Calculated properties

Calculations on LiNbO3-type zinc metastannate with DFT-r2SCAN (remark: doubtful: it includes the strain energy of another functional's geometry) yield a ΔHf of -1.75 eV/atom.

With DFT-r2SCAN, we obtain for In4GaAs4Sb (I-4m2) a ΔHf of -0.33 eV/atom.

Calculations on WReTe4 (P-1) with r2SCAN+D3(BJ) yield a ΔHf of -0.09 eV/atom.

Calculations on Ru2CuO6 (P42/mnm) with BEEF-vdW (remark: doubtful: it includes the strain energy of another functional's geometry) yield a ΔHf of -0.86 eV/atom.

With MACE-MPA-0 (machine-learned potential), we obtain for LaCe3Pt16In4 (P-43m) a ΔHf of -0.83 eV/atom.

Calculations on Pb8Mg2Te5SSe4 (Amm2) with WC (remark: doubtful: it includes the strain energy of another functional's geometry) yield a ΔHf of -0.55 eV/atom.

With PET-OMat-S (machine-learned potential), we obtain for Cr6N2AsP (I-42m) a ΔHf of -0.41 eV/atom.

Calculations on MgIn2As2 (P63/mmc) with DFT-PBEsol yield a ΔHf of -0.26 eV/atom.

With MACE-MPA-0+D3(BJ) (machine-learned potential), we obtain for a sheet of Bi2S2Te (R-3m) (1 layer) a ΔHf of -0.29 eV/atom.

With DFT-PBEsol, we obtain for bismuth fluoride (Cmcm) a ΔHf of -2.43 eV/atom. Experiment gives BiF3 (phase not stated) a formation enthalpy of -900 kJ/mol (298 K).

With SevenNet-0 (machine-learned potential), we obtain for Zr6CO2 (P-31m) a ΔHf of -1.32 eV/atom.

With SevenNet-0 (machine-learned potential), we obtain for Hf2NbIr9 (P-3m1) a ΔHf of -0.74 eV/atom.